{"formula": "PtIr", "sg": "P-6m2", "xc": "PBE", "density of states within about 0.2 eV of the Fermi level [states/eV per atom]": 1.675, "mean Fermi velocity [10⁵ m/s]": 3.380}